Computed values

* GeSi2 (P-3m1): HSE06 computed direct band gap 1.948 eV
* VTa3 (Cmcm): HISS computed E_g 0.0 eV
* ZrScMg (P3m1): HSE12 (remark: doubtful) ⟨v_F⟩ 2.526 10⁵ m/s
* FeCaF6 (R-3): r²SCAN (remark: without LO-TO splitting) top zone-centre optical mode 589 1/cm